Simulation summary

trigonal TaCrC in P3m1 | GGA-PBEsol (remark: without LO-TO splitting) | highest zone-center phonon 685 cm⁻¹
hexagonal YZr3 in P63/mmc | optB88-vdW | volume 24.8 Å³ per atom
orthorhombic MgMnPt2 in Pmmm, under 1.5 GPa pressure | SevenNet-0 (machine-learned potential) | highest zone-centre vibration of the computed cell 276.0 cm⁻¹
tetragonal Ti4C5 in I4/m, using the Ti4N5 cell parameters | PET-OMat-S (machine-learned potential) (remark: without LO-TO splitting) | highest zone-center phonon 614 cm⁻¹
orthorhombic ScInN2 in Pmmn, ε_[001] = -2%, uniaxial | GGA-PBEsol | energy relative to the unstrained cell 4.692 meV/atom | uniaxial stress, positive in tension -6.238 GPa
Pb2GeSeTe2 in Imm2 | LDA | volume 28.4 Å³ per atom
trigonal HgZn7S7Se in P3m1 | GW (G₀W₀@PBE) | computed smallest direct gap 0.971 eV
hexagonal YPd2Al3 in P6/mmm | HSE | formation energy -1.00 eV per atom
cubic MgTiRhAl in F-43m | HSE | volume 14.9 Å³ per atom
CaSc2SnO6 in R3 | r²SCAN | elastic constant C13 101.9 GPa | elastic constant C33 228.1 GPa | elastic constant C44 75.06 GPa | Poisson's ratio (Hill average) 0.301 | longitudinal speed of sound in a polycrystal 7.559 km/s | transverse speed of sound in a polycrystal 4.030 km/s
InAl4P3As2 in Imm2, -1.2% biaxial strain in the (001) plane | GGA-PBEsol | volume 22.0 Å³ per atom
NbWSSe3 in P3m1, at 8 GPa | r2SCAN+D3(BJ) | density of states within about 0.2 eV of the Fermi level 0.435 states/eV per atom
tetragonal YSi2TaO8 in I-4 | HSE06+BSE | binding energy of the lowest direct exciton 0.913 eV | energy of the lowest bright exciton 4.194 eV | refractive index at 589 nm with excitons 2.147
hexagonal Zr2InN in P63/mmc, (11-20) biaxial strain, ε = -1% | GGA-PBEsol | lowest optical phonon at the zone centre (negative if imaginary) 67.77 cm⁻¹
orthorhombic Nb5Ni in Cmmm, under 20 GPa pressure | r²SCAN (remark: without LO-TO splitting) | highest zone-center phonon 290 cm⁻¹
rhombohedral Sc2O3 in R-3 | GGA-PBEsol | computed smallest direct gap 4.149 eV; vs expt.: Sc2O3 (Ia-3): band gap = 6.0 eV (approximate)
PbZn3TeSe2S in Pm | r²SCAN | formation energy -0.65 eV per atom
tetragonal Mg5S4Te in I-4 | r²SCAN | formation energy -1.52 eV per atom
WP2 in Cmc21, -1% biaxial strain in the (100) plane | r²SCAN | density of states within about 0.2 eV of the Fermi level 0.171 states/eV per atom | energy relative to the unstrained cell 4.091 meV/atom | mean in-plane stress, positive in tension -4.484 GPa
KBa2AsO5 in Immm | GGA-PBEsol (remark: without LO-TO splitting) | highest zone-center phonon 594 cm⁻¹
orthorhombic Ag3Bi in Pmmn | r²SCAN | density 10.71 g/cm³ | mean distance to the nearest neighbour 2.931 Å | lattice constant a 4.783 Å | lattice constant b 6.045 Å | lattice constant c 5.711 Å | mean distance from Bi to its 12 nearest neighbours 3.134 Å
monoclinic Mg5VO6 in C2/m | MACE-MPA-0 (machine-learned potential) | bulk modulus 146 GPa
FeGa2Si in P63/mmc, on the lattice of FeAl2Si | r²SCAN | lowest optical phonon at the zone centre (negative if imaginary) 97.44 cm⁻¹
Ba2Al7Sn in P-4m2 | OFR2 | formation energy -0.31 eV per atom
rhombohedral LaAuO3 in R-3c | HSE | lowest optical phonon at the zone centre (negative if imaginary) -483.7 cm⁻¹
rhombohedral NbS2H in R3m | r2SCAN+rVV10 | computed smallest direct gap 2.315 eV
rhombohedral CaSb2SnO6 in R3, [1-100], [0001] shear strain component = +1.5% | GGA-PBEsol | lowest optical phonon at the zone centre (negative if imaginary) 64.77 cm⁻¹ | mean electronic relative permittivity 4.484 | long-wavelength refractive index (mean over directions) 2.118
rhombohedral Ge4S6SeTe in R3m | rev-vdW-DF2 (remark: doubtful: it includes the strain energy of another functional's geometry) | formation energy -0.23 eV per atom
tetragonal Ga5NP4 in I-4 | RS-DDH | computed band gap 2.16 eV
anatase HfO2, [001] axis strained by +2%, remaining dimensions unchanged | GGA-PBEsol | computed band gap 4.43 eV; vs expt.: unstrained HfO2 (phase not stated): band gap = 5.68 eV (approximate value)
rhombohedral BeMg3Se4 in R3m | SOGGA (remark: doubtful: it includes the strain energy of another functional's geometry) | formation energy -0.96 eV per atom
hexagonal Mg3BN3 in P63/m | TASK | electron effective mass 0.35 electron masses